First-principles data

When Eu$_2$Ni$_2$Ga (Pbam) is calculated with PBE+U, the unit-cell parameter a is 6.869 Å, the unit-cell parameter b is 7.757 Å and the length of lattice vector c is 4.134 Å. When Sb$_4$SeTe$_5$ (R$\bar{3}$m) is calculated with optB88-vdW, the cell volume per atom is 33.3 Å^3/atom.